Compound, Space group, Case, Method, Remark, Result
LiF2H, P63/mmc, "V_Li⁰ defect, supercell of 32 atoms", BLYP, -, total magnetic moment per cell 1 μ_B; highest spin magnetic moment among all atomic sites 0.086 μ_B
sodium thallium cadmium telluride NaTlCdTe2, C2/m, "Li_i⁰ defect, supercell of 30 atoms", HSE06, "doubtful: the k-mesh, or the interpolation on it, may be too coarse", calculated widest DOS gap near the Fermi level EF 1.556 eV